{"formula": "VTc2O6", "sg": "P4_2/mnm", "xc": "HSE06", "mean altermagnetic spin-splitting energy calculated with the HSE06 hybrid functional [eV]": 0.019}
{"formula": "monoclinic gadolinium oxyorthosilicate", "xc": "a test of r2SCAN's magnetic order (no splitting calculated)", "remark": "not an altermagnet, but too close in energy to one to be ranked", "mean altermagnetic spin-splitting energy calculated with the HSE06 hybrid functional [eV]": 0.000}
{"formula": "MnFeF6", "sg": "P-1", "xc": "a test of r2SCAN+U's magnetic order (no splitting calculated)", "remark": "not an altermagnet", "mean altermagnetic spin-splitting energy calculated with the HSE06 hybrid functional [eV]": 0.000}
{"formula": "AgF2", "sg": "I212121", "xc": "HSE06", "mean altermagnetic spin-splitting energy calculated with the HSE06 hybrid functional [eV]": 0.104}